Within PBEsol+D3(BJ), B5P2AsSb2 (space group P1, no. 1) is found to have a V/N of 13.9 A^3/atom.

Within rVV10, Nb2RhS6 (space group C2/m, no. 12) is found to have a V/N of 19.7 A^3/atom.

LaCrF6 (space group Fm-3m, no. 225) was studied in DFT-r2SCAN, where its V/N equals 19.0 A^3/atom.

Within DFT-r2SCAN, Zr8Bi (space group I4/mmm) is found to have a V/N of 23.4 A^3/atom.

HgZn4STe4 (space group I-4, no. 82) was studied in PET-OMat-S+D3(BJ) (machine-learned potential), where its V/N equals 27.3 A^3/atom.

Ca10N4SeS3 (space group P1, no. 1) was studied in r2SCAN+D4, where its V/N equals 20.8 A^3/atom.

Within DFT-HSE06, ScIn2Ga2N5 (space group Cm) is found to have a V/N of 13.5 A^3/atom.

Fe3Co2Pd (space group P4/mmm, no. 123) was studied in DFT-PBEsol, where its V/N equals 11.7 A^3/atom.

Within PET-OMAD-S (machine-learned potential), CsCuCdS2 (space group Cmme) is found to have a V/N of 25.9 A^3/atom.

Within DFT-PBEsol, CsRbCa2Bi2 (space group P4mm, no. 99) is found to have a V/N of 42.7 A^3/atom.

Within MACE-MPA-0 (machine-learned potential), AuAlSeS (space group Cm, no. 8) is found to have a V/N of 21.6 A^3/atom.

Within EAM (force field), Mg4Pd2Ag3 (space group P-3m1, no. 164) is found to have a V/N of 18.7 A^3/atom.

Within DFT-r2SCAN, MoRuIr6Co4 (space group P-1) (remark: doubtful) is found to have a V/N of 13.3 A^3/atom.

Co3PdNi2 (space group P-6m2, no. 187) was studied in DFT-PBEsol, where its V/N equals 11.3 A^3/atom.

Within DFT-PBEsol, Zr3N (space group R-3c) is found to have a V/N of 17.7 A^3/atom.

Nb2FeB2 (space group P4/mbm) was studied in OFR2, where its V/N equals 11.2 A^3/atom.

Within DFT-r2SCAN, Y2IrNi (space group P21/m, no. 11) is found to have a V/N of 20.8 A^3/atom.

Within DFT-PBEsol, AuCuIn4 (space group P4/mmm) is found to have a V/N of 21.8 A^3/atom.

Fe5Ag4Ni (space group Pmmm, no. 47) was studied in DFT-PBEsol, where its V/N equals 13.5 A^3/atom.

Within DFT (LDA), In2GaTe3 (space group C2/m, no. 12) is found to have a V/N of 27.2 A^3/atom.

Within MACE-MPA-0 (machine-learned potential), Hf2ZrTiO2 (space group C2/m, no. 12) is found to have a V/N of 14.9 A^3/atom.

Within DFT-r2SCAN, Sr2Pd (space group Pnma, no. 62) is found to have a V/N of 32.7 A^3/atom.

plutonium monobismuthide (space group Fm-3m, no. 225) was studied in DFT-PBEsol (remark: not the ground state), where its V/N equals 31.3 A^3/atom.

Within PET-OMat-S (machine-learned potential), Ag6ZrSnSe8 (space group Amm2) is found to have a V/N of 27.9 A^3/atom.

Within DFT-r2SCAN, Cs2CeI5Br (space group Cm, no. 8) is found to have a V/N of 46.7 A^3/atom.

Mo2Si (space group P-31m) was studied in DFT-PBEsol, where its V/N equals 17.3 A^3/atom.

Within DFT-PBEsol, Sc2CoSi2 (space group P4/mbm, no. 127) is found to have a V/N of 15.4 A^3/atom.

Mg4AuCu2Ga (space group C2/m, no. 12) was studied in DFT-PBEsol, where its V/N equals 16.4 A^3/atom.

BaSr2TeS2 (space group Cc, no. 9) was studied in DFT-r2SCAN, where its V/N equals 32.9 A^3/atom.

Ba6Zn3InGe4 (space group C2, no. 5) was studied in DFT-r2SCAN, where its V/N equals 32.0 A^3/atom.

Ti3TaN (space group Pm-3m, no. 221) was studied in SevenNet-l3i5 (machine-learned potential), where its V/N equals 14.6 A^3/atom.

Within MACE-MPA-0 (machine-learned potential), Na2PdSe2 (space group Cmc21, no. 36) is found to have a V/N of 23.4 A^3/atom.